Simulation summary

Calculations on Yb3Cu6Sn5 [Immm] with r2SCAN yield a C_abs/V of a small sphere in water (400–700 nm) of 16 μm²/μm³ and a C_abs/V of a small sphere in water (700–1350 nm) of 5.6 μm²/μm³.
Calculations on La4Pt3Sn [Pmm2] with r2SCAN yield a C_abs/V of a small sphere in water (400–700 nm) of 17 μm²/μm³ and a C_abs/V of a small sphere in water (700–1350 nm) of 6.5 μm²/μm³.